Simulation summary

| formula | system | method | remark | m_Hirshfeld(Pb) [μB] | spin moment of the whole cell (N↑ − N↓) [μB] |
|---|---|---|---|---|---|
| single Pb atom on freestanding 1T-HfSe2 monolayer with two Se vacancies at nearest sites on opposite faces | at the saddle point for penetration through the sheet | r²SCAN+rVV10 | the spin state depends on the k-mesh | 0.00 | 2 |